r2SCAN meta-GGA gives a Zn atom (bonded to 4 O; 3.98 Å from the defect) at interstitial H (charge +1; as a hydroxyl; nearest metals Zn at 2.5 Å, Zn at 2.5 Å, Zn at 2.5 Å, Ga at 3.2 Å and Ga at 3.2 Å) in amorphous indium gallium zinc oxide with an atomic ratio of In:Ga:Zn = 1:2:1 (remark: such values missed their lab check; a learned potential made the glass) a C_Q(⁶⁷Zn) of -19.7 MHz and a quadrupolar asymmetry parameter ηQ of 0.82. harmonic transition-state theory on RPBE//rev-vdW-DF2 gives the reaction SiH2Cl* → SiHCl* + H* on Ni(111) a decadic logarithm of the forward rate coefficient in s⁻¹ at 200 °C of 10.3, a decadic logarithm of the forward rate coefficient in s⁻¹ at 300 °C of 10.8, a decadic logarithm of the forward rate coefficient in s⁻¹ at 400 °C of 11.1 and a 300 °C reverse rate constant per site at unit coverages, log10(k/s⁻¹) of 11.1.